First-principles data

1. the gas-phase dissociative ionization e⁻ + AlMe2(SMe) → AlMe2 + SMe⁺ + 2 e⁻: r2SCAN-D4//ωB97X-D3(BJ) (remark: not checked against measurements) minimum energy thermochemically required for the reaction at 0 K 12.86 eV
2. gas-phase dissociative electron attachment e⁻ + In(OiPr)3 → In(OiPr)2⁻ + OiPr: PBE0-D3(BJ)//ωB97X-D3(BJ) (remark: not checked against measurements) minimum energy thermochemically required for the reaction at 0 K 0.39 eV
3. gas-phase electron-impact dissociative ionization e + WSCl₂ → WSCl⁺ + Cl + 2e: B2GP-PLYP-D3(BJ)//ωB97X-D3(BJ) (remark: not checked against measurements; a ground state's spin is unsure; spin-contaminated) minimum energy thermochemically required for the reaction at 0 K 12.79 eV
4. gas-phase dissociative electron attachment e⁻ + c-C3F6 → C3F5⁻ (SMILES F[C]1C(F)(F)C1(F)F) + F, parent molecule: hexafluorocyclopropane: B2GP-PLYP-D3(BJ)//ωB97X-D3(BJ) (remark: not checked against measurements) minimum energy thermochemically required for the reaction at 0 K 2.15 eV
5. gas-phase dissociative ionization e⁻ + Hf(NMe2)2 → Hf(NMe2) + NMe2⁺ + 2 e⁻: CCSD(T)//ωB97X-D3(BJ) (remark: not checked against measurements; a ground state's spin is unsure; the ion is taken intact, though it has a lower isomer) minimum energy thermochemically required for the reaction at 0 K 13.01 eV
6. gas-phase dissociative electron attachment e⁻ + Ga(iPr) → Ga + iPr⁻: ωB97M-V//ωB97X-D3(BJ) (remark: not checked against measurements) minimum energy thermochemically required for the reaction at 0 K 2.50 eV
7. gas-phase ion-pair formation e⁻ + nBuOH → CH2CH2OH⁺ (rearranged) + C2H5⁻ + e⁻, parent molecule: 1-butanol: r2SCAN-D4//ωB97X-D3(BJ) (remark: not checked against measurements) minimum energy thermochemically required for the reaction at 0 K 10.23 eV
8. formation of the CO⁺/Pt(CO)(PH₃)⁻ ion pair in electron collisions with free Pt(CO)₂(PH₃) molecules: B2GP-PLYP-D3(BJ)//ωB97X-D3(BJ) (remark: not checked against measurements) minimum energy thermochemically required for the reaction at 0 K 14.97 eV
9. gas-phase dissociative ionization e⁻ + Rh(hfac)(cod) → Rh(cod)⁺ + hfac + 2 e⁻, cod: 1,5-cyclooctadiene, hfac: hexafluoroacetylacetonato: PBE0-D3(BJ)//ωB97X-D3(BJ) (remark: not checked against measurements) minimum energy thermochemically required for the reaction at 0 K 10.57 eV
10. gas-phase electron-impact dissociative ionization e + ReO₃Cl → ReO₃⁺ + Cl + 2e: ωB97M-V//ωB97X-D3(BJ) (remark: not checked against measurements) minimum energy thermochemically required for the reaction at 0 K 14.83 eV
11. gas-phase ion-pair dissociation e⁻ + AlCl₂(OH₂) → AlCl(OH₂)⁺ + Cl⁻ + e⁻: r2SCAN-D4//ωB97X-D3(BJ) (remark: not checked against measurements) minimum energy thermochemically required for the reaction at 0 K 7.58 eV
12. dissociative electron attachment to gas-phase BF(OH)₂ yielding B(OH)₂⁻ + F: B2GP-PLYP-D3(BJ)//ωB97X-D3(BJ) (remark: not checked against measurements) minimum energy thermochemically required for the reaction at 0 K 6.77 eV
13. gas-phase dissociative electron capture by La(CF₃)₂ to give CF₃ and the rearranged La(CF₃)⁻ anion: ωB97M-V//ωB97X-D3(BJ) (remark: not checked against measurements; far from the other functionals; the neutral has a lower form) minimum energy thermochemically required for the reaction at 0 K 1.06 eV
14. gas-phase dissociative electron attachment e⁻ + ZnEt(nBu) → ZnEt⁻ + nBu: B2GP-PLYP-D3(BJ)//ωB97X-D3(BJ) (remark: not checked against measurements) minimum energy thermochemically required for the reaction at 0 K 2.09 eV
15. gas-phase dissociative ionization e⁻ + AlHMe2 → AlHMe⁺ + CH3 + 2 e⁻: ωB97M-V//ωB97X-D3(BJ) (remark: not checked against measurements) minimum energy thermochemically required for the reaction at 0 K 10.07 eV
16. gas-phase ion-pair dissociation e⁻ + CBr₂ → CBr⁺ + Br⁻ + e⁻: PBE0-D3(BJ)//ωB97X-D3(BJ) (remark: not checked against measurements) minimum energy thermochemically required for the reaction at 0 K 8.40 eV
17. electron-induced fragmentation of a free La(OH) molecule into a singly charged lanthanum cation, neutral OH and 2 outgoing electrons: ωB97M-V//ωB97X-D3(BJ) (remark: not checked against measurements; an atom's spin-orbit lowering may be too small) minimum energy thermochemically required for the reaction at 0 K 10.89 eV
18. gas-phase dissociative ionization e⁻ + V(O)Me2 → VMe2 + O⁺ + 2 e⁻: PBE0-D3(BJ)//ωB97X-D3(BJ) (remark: not checked against measurements) minimum energy thermochemically required for the reaction at 0 K 20.06 eV
19. gas-phase dissociative ionization e⁻ + Si(NH2)(OMe) → Si(OMe)⁺ + NH2 + 2 e⁻: ωB97M-V//ωB97X-D3(BJ) (remark: not checked against measurements) minimum energy thermochemically required for the reaction at 0 K 10.54 eV
20. gas-phase dissociative electron attachment e⁻ + SnMe(OMe) → SnMe⁻ + OCH3: B2GP-PLYP-D3(BJ)//ωB97X-D3(BJ) (remark: not checked against measurements) minimum energy thermochemically required for the reaction at 0 K 2.58 eV
21. gas-phase electron-impact dissociative ionization e + OsH₄ → OsH₃⁺ + H + 2e: PBE0-D3(BJ)//ωB97X-D3(BJ) (remark: not checked against measurements) minimum energy thermochemically required for the reaction at 0 K 11.30 eV
22. gas-phase dissociative ionization e⁻ + GaMe2(OSiMe3) → GaMe(OSiMe3)⁺ + CH3 + 2 e⁻: ωB97M-V//ωB97X-D3(BJ) (remark: not checked against measurements) minimum energy thermochemically required for the reaction at 0 K 9.48 eV
23. the gas-phase ion-pair formation e⁻ + WO(NMe2) → W(NMe2)⁺ + O⁻ + e⁻: ωB97M-V//ωB97X-D3(BJ) (remark: not checked against measurements) minimum energy thermochemically required for the reaction at 0 K 12.22 eV
24. gas-phase ion-pair formation e⁻ + GeHMe3 → GeMe3⁺ + H⁻ + e⁻: CCSD(T)//ωB97X-D3(BJ) (remark: not checked against measurements) minimum energy thermochemically required for the reaction at 0 K 9.28 eV
25. dissociative ionization of gaseous SnF₂Cl₂ into SnF₂Cl + Cl⁺ + 2 e⁻ by electron impact: ωB97M-V//ωB97X-D3(BJ) (remark: not checked against measurements) minimum energy thermochemically required for the reaction at 0 K 16.55 eV
26. gas-phase dissociative electron attachment e⁻ + SiMe3Et → SiMe2Et⁻ + CH3: r2SCAN-D4//ωB97X-D3(BJ) (remark: not checked against measurements) minimum energy thermochemically required for the reaction at 0 K 2.87 eV
27. gas-phase ion-pair formation e⁻ + Sb(vinyl) → Sb⁻ + C2H3⁺ + e⁻: B2GP-PLYP-D3(BJ)//ωB97X-D3(BJ) (remark: not checked against measurements) minimum energy thermochemically required for the reaction at 0 K 10.08 eV
28. the gas-phase ion-pair formation e⁻ + InMe2(NEtMe) → InMe(NEtMe)⁺ + CH3⁻ + e⁻: B2GP-PLYP-D3(BJ)//ωB97X-D3(BJ) (remark: not checked against measurements) minimum energy thermochemically required for the reaction at 0 K 8.55 eV
29. gas-phase AlCl₃⁺ production via e⁻ + AlCl₃(AsH₃) → AlCl₃⁺ + AsH₃ + 2e⁻: PBE0-D3(BJ)//ωB97X-D3(BJ) (remark: not checked against measurements) minimum energy thermochemically required for the reaction at 0 K 11.91 eV
30. dissociative electron attachment to gas-phase VCl₃(NCO) yielding Cl⁻ and VCl₂(NCO): ωB97M-V//ωB97X-D3(BJ) (remark: not checked against measurements) minimum energy thermochemically required for the reaction at 0 K -0.70 eV
31. dissociative electron attachment to gas-phase SiCl(NH₃) yielding Cl⁻ and Si(NH₃): CCSD(T)//ωB97X-D3(BJ) (remark: not checked against measurements) minimum energy thermochemically required for the reaction at 0 K 0.70 eV
32. the gas-phase dissociative electron attachment e⁻ + Sc(vinyl)Cl2 → Sc(vinyl)Cl + Cl⁻: ωB97M-V//ωB97X-D3(BJ) (remark: not checked against measurements) minimum energy thermochemically required for the reaction at 0 K 1.64 eV